Within HSE06, a neutral native arsenic interstitial in Sc$_3$CAs (Cmcm) (30-atom cell, chemical potentials of the pure elements) (remark: doubtful: it includes the strain energy of another functional's geometry) is found to have an energy of formation of 1.6 eV.
Neutral tantalum on the tungsten site in Ta$_3$W$_2$N$_5$ (P$\bar{6}$m2) (40-atom cell, chemical potentials of the pure elements) was studied in PBEsol, where its energy of formation equals -2.4 eV.
A neutral Cd interstitial in Cd2SSe (I41/amd) (32-atom cell, from the pure elements) was studied in optB88-vdW (remark: doubtful: it includes the strain energy of another functional's geometry), where its energy of formation equals 1.8 eV.
Within PBEsol, a neutral tin vacancy (site 3 of 3) in La$_2$Ir$_3$PtSn$_4$ (P$\bar{4}$m2) (30-atom cell, chemical potentials of the pure elements) is found to have an energy of formation of 2.6 eV.